r²SCAN run on AuAg2Zn (space group I-4m2) finished: resistivity times mean free path, ρλ (in the basal plane) = 8.826 10⁻¹⁶ Ω m², resistivity times mean free path, ρλ (along c) = 7.988 10⁻¹⁶ Ω m²
PBEsol run on RhAuSn₂ (space group P3̄m1), same cell size and shape as NiAuSn₂ finished: resistivity times mean free path, ρλ (in the basal plane) = 7.859 10⁻¹⁶ Ω m², resistivity times mean free path, ρλ (along c) = 17.15 10⁻¹⁶ Ω m²
PBEsol run on Sr₂Y (space group R3̄m), same cell size and shape as Sr₂Ca finished: resistivity times mean free path, ρλ (in the basal plane) = 26.03 10⁻¹⁶ Ω m², resistivity times mean free path, ρλ (along c) = 20.79 10⁻¹⁶ Ω m²
PBEsol run on La₂PtPdP₂ (space group P6̄m2) finished: resistivity times mean free path, ρλ (in the basal plane) = 30.13 10⁻¹⁶ Ω m², resistivity times mean free path, ρλ (along c) = 82.63 10⁻¹⁶ Ω m², Poisson's ratio (Hill average) = 0.321, longitudinal speed of sound in a polycrystal = 4.626 km/s, transverse speed of sound in a polycrystal = 2.376 km/s, elastic Debye temperature = 289.5 K
PBEsol run on Y₂ZrInO (space group P4/mmm) finished: resistivity times mean free path, ρλ (in the basal plane) = 16.62 10⁻¹⁶ Ω m², resistivity times mean free path, ρλ (along c) = 20.49 10⁻¹⁶ Ω m², Poisson's ratio (Hill average) = 0.284, longitudinal speed of sound in a polycrystal = 5.068 km/s, transverse speed of sound in a polycrystal = 2.781 km/s, elastic Debye temperature = 340.5 K
r²SCAN run on ScPd₂Ag (space group P4/mmm) finished: resistivity times mean free path, ρλ (in the basal plane) = 40.79 10⁻¹⁶ Ω m², resistivity times mean free path, ρλ (along c) = 51.12 10⁻¹⁶ Ω m²
r²SCAN run on La2AgAu (space group R-3m) finished: resistivity times mean free path, ρλ (in the basal plane) = 15.69 10⁻¹⁶ Ω m², resistivity times mean free path, ρλ (along c) = 10.12 10⁻¹⁶ Ω m²
LAK run on fcc metallic silver, (111) in-plane biaxial strain of +3% finished: resistivity times mean free path, ρλ (in the basal plane) = 9.374 10⁻¹⁶ Ω m², resistivity times mean free path, ρλ (along c) = 9.244 10⁻¹⁶ Ω m², mean in-plane stress, positive in tension = 2.959 GPa
r²SCAN run on AuNi₂Zn (space group I4̄m2) finished: resistivity times mean free path, ρλ (in the basal plane) = 10.68 10⁻¹⁶ Ω m², resistivity times mean free path, ρλ (along c) = 7.735 10⁻¹⁶ Ω m²
PBEsol run on Sr₂CuGa (space group R3m) finished: resistivity times mean free path, ρλ (in the basal plane) = 22.49 10⁻¹⁶ Ω m², resistivity times mean free path, ρλ (along c) = 23.45 10⁻¹⁶ Ω m², Poisson's ratio (Hill average) = 0.312, longitudinal speed of sound in a polycrystal = 2.929 km/s, transverse speed of sound in a polycrystal = 1.531 km/s, elastic Debye temperature = 160.8 K
PBEsol run on tricopper silicide (Cu₃Si) (space group P4/mmm), same cell size and shape as Ru₃Si finished: resistivity times mean free path, ρλ (in the basal plane) = 7.818 10⁻¹⁶ Ω m², resistivity times mean free path, ρλ (along c) = 10.42 10⁻¹⁶ Ω m²
SOGGA run on TaPtAl (space group I4mm) finished: resistivity times mean free path, ρλ (in the basal plane) = 17.83 10⁻¹⁶ Ω m², resistivity times mean free path, ρλ (along c) = 30.34 10⁻¹⁶ Ω m²
r²SCAN run on anti-NiAs-type niobium(III) nitride, uniaxial strain ∥ [0001]: +1.6% finished: resistivity times mean free path, ρλ (in the basal plane) = 32.23 10⁻¹⁶ Ω m², resistivity times mean free path, ρλ (along c) = 22.88 10⁻¹⁶ Ω m², energy relative to the unstrained cell = 5.071 meV/atom, uniaxial stress, positive in tension = 9.648 GPa
PBEsol run on ScZrIr₂ (space group P4/mmm) finished: resistivity times mean free path, ρλ (in the basal plane) = 15.54 10⁻¹⁶ Ω m², resistivity times mean free path, ρλ (along c) = 6.649 10⁻¹⁶ Ω m²
PBEsol run on strontium digallide (SrGa₂) (space group P6/mmm), same cell size and shape as LaGa₂ finished: resistivity times mean free path, ρλ (in the basal plane) = 17.39 10⁻¹⁶ Ω m², resistivity times mean free path, ρλ (along c) = 17.44 10⁻¹⁶ Ω m²
r²SCAN run on HfLiZn (space group P6̄m2) finished: resistivity times mean free path, ρλ (in the basal plane) = 28.28 10⁻¹⁶ Ω m², resistivity times mean free path, ρλ (along c) = 5.892 10⁻¹⁶ Ω m²
PBEsol run on ScTiZn (space group P4/nmm) finished: resistivity times mean free path, ρλ (in the basal plane) = 12.06 10⁻¹⁶ Ω m², resistivity times mean free path, ρλ (along c) = 35.38 10⁻¹⁶ Ω m², Poisson's ratio (Hill average) = 0.281, longitudinal speed of sound in a polycrystal = 5.568 km/s, transverse speed of sound in a polycrystal = 3.071 km/s, elastic Debye temperature = 390.8 K
PBEsol run on Hf₃TaPd₂ (space group P4mm) finished: resistivity times mean free path, ρλ (in the basal plane) = 15.55 10⁻¹⁶ Ω m², Poisson's ratio (Hill average) = 0.355, longitudinal speed of sound in a polycrystal = 4.004 km/s, transverse speed of sound in a polycrystal = 1.898 km/s, elastic Debye temperature = 240.7 K
PBEsol run on ordered Ga₀.₅In₀.₅As (space group R3̄m) finished: resistivity times mean free path, ρλ (in the basal plane) = 7.954 10⁻¹⁶ Ω m², resistivity times mean free path, ρλ (along c) = 7.886 10⁻¹⁶ Ω m²
r²SCAN run on Ru₂CuAl (space group I4/mmm), same cell size and shape as Pt₂CuAl finished: resistivity times mean free path, ρλ (in the basal plane) = 5.354 10⁻¹⁶ Ω m², resistivity times mean free path, ρλ (along c) = 6.425 10⁻¹⁶ Ω m²
PBEsol run on Ca₂PtCu₃ (space group R3̄m) finished: resistivity times mean free path, ρλ (in the basal plane) = 15.77 10⁻¹⁶ Ω m², resistivity times mean free path, ρλ (along c) = 18.39 10⁻¹⁶ Ω m², Poisson's ratio (Hill average) = 0.340, longitudinal speed of sound in a polycrystal = 4.263 km/s, transverse speed of sound in a polycrystal = 2.100 km/s, elastic Debye temperature = 274.0 K
PBEsol run on Lu (space group P63/mmc) finished: resistivity times mean free path, ρλ (in the basal plane) = 13.59 10⁻¹⁶ Ω m², resistivity times mean free path, ρλ (along c) = 5.793 10⁻¹⁶ Ω m²
r²SCAN run on Ni₂CuIn (space group P4/mmm) finished: resistivity times mean free path, ρλ (in the basal plane) = 20.48 10⁻¹⁶ Ω m², resistivity times mean free path, ρλ (along c) = 10.87 10⁻¹⁶ Ω m²
r²SCAN run on Zr2ZnSi (space group P4/mmm) finished: resistivity times mean free path, ρλ (in the basal plane) = 7.568 10⁻¹⁶ Ω m², resistivity times mean free path, ρλ (along c) = 21.40 10⁻¹⁶ Ω m²
PBEsol run on CaZn₂Al (space group R3̄m), same cell size and shape as CaCu₂Al finished: resistivity times mean free path, ρλ (in the basal plane) = 9.730 10⁻¹⁶ Ω m², resistivity times mean free path, ρλ (along c) = 14.46 10⁻¹⁶ Ω m²
r²SCAN run on BaCuZn2 (space group R-3m) finished: resistivity times mean free path, ρλ (in the basal plane) = 10.41 10⁻¹⁶ Ω m², resistivity times mean free path, ρλ (along c) = 26.03 10⁻¹⁶ Ω m²
PBEsol run on Lu₂ZrInO (space group P4/mmm) finished: resistivity times mean free path, ρλ (in the basal plane) = 14.14 10⁻¹⁶ Ω m², resistivity times mean free path, ρλ (along c) = 17.57 10⁻¹⁶ Ω m², Poisson's ratio (Hill average) = 0.337, longitudinal speed of sound in a polycrystal = 4.024 km/s, transverse speed of sound in a polycrystal = 1.997 km/s, elastic Debye temperature = 250.9 K
PBEsol run on Heusler ScPd₂Sn, uniaxial strain ∥ [001]: +3% finished: resistivity times mean free path, ρλ (in the basal plane) = 14.65 10⁻¹⁶ Ω m², resistivity times mean free path, ρλ (along c) = 13.66 10⁻¹⁶ Ω m², energy relative to the unstrained cell = 1.626 meV/atom, uniaxial stress, positive in tension = 1.008 GPa
PBEsol run on IrRu (space group I4₁/amd) finished: resistivity times mean free path, ρλ (in the basal plane) = 4.004 10⁻¹⁶ Ω m², resistivity times mean free path, ρλ (along c) = 4.250 10⁻¹⁶ Ω m²
r²SCAN run on TiPt2In (space group P4/mmm), on the lattice of ScPt2In finished: resistivity times mean free path, ρλ (in the basal plane) = 13.16 10⁻¹⁶ Ω m², resistivity times mean free path, ρλ (along c) = 15.78 10⁻¹⁶ Ω m²
r²SCAN run on Cu₃Sn (space group I4/mmm), same cell size and shape as Cu₃Ge finished: resistivity times mean free path, ρλ (in the basal plane) = 8.959 10⁻¹⁶ Ω m²
PBEsol run on LaNi₂Al₃ (space group P6/mmm) finished: resistivity times mean free path, ρλ (in the basal plane) = 10.79 10⁻¹⁶ Ω m², resistivity times mean free path, ρλ (along c) = 12.12 10⁻¹⁶ Ω m², Poisson's ratio (Hill average) = 0.262, longitudinal speed of sound in a polycrystal = 5.890 km/s, transverse speed of sound in a polycrystal = 3.346 km/s, elastic Debye temperature = 434.9 K